Calculated properties

Formula  Space group  System  Method  Remark  Result
tetragonal CaMg₄La₅  P4/mmm, tetragonal  (110) facet, 5.6 Å slab  r²SCAN  -  calculated energy gap 0.00 eV
β-BaV₂P₄O₁₄  -  substitutional Ti impurity at the vanadium site, 1 of 4 replaced  GGA-PBEsol  -  M_tot per cell 7 μ_B; largest single-site spin moment (m_max) 1.765 μ_B
rhombohedral CsCO₃  R-3c, rhombohedral  neutral Cs vacancy, cell size N_atoms = 40  GGA-PBEsol  -  mean outward relaxation of the nearest neighbours around the defect 0.434 angstrom; largest host-atom relaxation distance 0.959 angstrom
wurtz-stannite Ag₂CdGeS₄  -  substitutional Bi impurity at the Cd site, 1 of 4 replaced  GGA-PBEsol  doubtful: the moment doesn't fit the electron count, so bands are partly filled on this k-mesh  M_tot per cell 0.800 μ_B; largest single-site spin moment (m_max) 0.160 μ_B
rhombohedral MgZn₆O₇  R3m, rhombohedral  neutral interstitial H, cell size N_atoms = 42  r2SCAN+D3(BJ)  -  calculated HOMO-LUMO gap 0.000 eV
tetragonal ScAsS  P4/nmm, tetragonal  -  PET-OMat-S (machine-learned potential)  -  incompressibility 89 GPa
rhombohedral TeSe₂  R-3m, rhombohedral  two-dimensional crystal, N = 5 layers  MGGAC  -  calculated minimum vertical band gap 0.898 eV
hexagonal MgZr₄InC₂  P-6m2, hexagonal  neutral Mg vacancy, cell size N_atoms = 32  r²SCAN  -  mean outward relaxation of the nearest neighbours around the defect 0.004 angstrom; largest host-atom relaxation distance 0.065 angstrom
tetragonal ZrCo₂Ni₄  I4/mmm, tetragonal  (101) facet, 7.3 Å slab  GGA-PBEsol  -  density of states N(E) averaged over approximately EF ± 0.2 eV 1.272 states/eV per atom; degree of spin polarisation around EF -57.87 %; largest single-site spin moment (m_max) 1.699 μ_B
chalcopyrite CuGaS₂  -  substitutional Na impurity at the Ga site, 1 of 8 replaced  SOGGA  doubtful: the moment doesn't fit the electron count, so bands are partly filled on this k-mesh  M_tot per cell 0.545 μ_B; largest single-site spin moment (m_max) 0.041 μ_B
KTaO3  Pm-3m  neutral H interstitial, 40-atom cell  GGA-PBEsol  -  largest host-atom relaxation distance 0.152 angstrom
tetragonal Co₂Ni  I4/mmm, tetragonal  (100) facet, 4.9 Å slab  GGA-PBEsol  -  E_surf 2.81 J/m²